1. amorphous phase of In-Ga-Zn-O with 1:3:6 cation stoichiometry, O atom (bonded to 3 Ga; 2.84 Å from the defect) at an O vacancy holding one H (charge +1; as H on metal; the missing O was bonded to 1 Ga and 3 Zn; nearest metals Ga at 1.8 Å, Zn at 2.0 Å, Zn at 2.3 Å, Zn at 2.8 Å and Ga at 3.4 Å): r²SCAN (remark: such values missed their lab check; a learned potential made the glass) nuclear quadrupole coupling constant C_Q of ¹⁷O 4.32 MHz, electric field gradient asymmetry parameter 0.56
2. α-cristobalite SiO₂(101) slab with 4.9 single Si–OH groups per square nanometer of surface, reaction O-SiH2I* + N2O → O-SiHI(OH)* + N2 (oxidant's insertion; following O-H* + SiH2I2 → O-SiH2I* + HI; the grafted Si is bonded to one O of the surface), lateral cell size 1.63 nm²: transition-state theory on HSE06-D3(BJ)//r2SCAN+rVV10 with a ωB97M-V cluster correction (remark: not checked against measurements) decadic logarithm of the rate of passage over the barrier (s⁻¹ per empty site) starting from gas at 1 Torr and 100 °C -20.1, decadic logarithm of the rate of passage over the barrier (s⁻¹ per empty site) starting from gas at 1 Torr and 200 °C -15.1, decadic logarithm of the rate of passage over the barrier (s⁻¹ per empty site) starting from gas at 1 Torr and 300 °C -11.9, decadic logarithm of the rate of passage over the barrier (s⁻¹ per empty site) starting from gas at 1 Torr and 400 °C -9.6, decadic logarithm of the unimolecular rate constant (s⁻¹) for reaction of the adsorbed complex at 100 °C -14.2, decadic logarithm of the unimolecular rate constant (s⁻¹) for reaction of the adsorbed complex at 200 °C -8.6
3. single interstitial Mo atom in a-SrTiO₃, charge +6, Fermi level at the gap centre, ⟨lowest-energy site⟩ averaged over the simulation cells: r2SCAN+rVV10 on r2SCAN geometries (remark: not checked against measurements; a learned potential made the glass) formation energy in the Mo-rich limit (bulk Mo reference) -0.08 eV, incorporation energy relative to an isolated Mo atom -6.06 eV
4. additional Sr atom dissolved in a-SiC:H (42% H), q = +2, average of the lowest-energy sites of the cells: r²SCAN (remark: this method missed its lab check; the glass is a bond-switching model) shortest Sr–X distance (X = any atom) 2.35 Å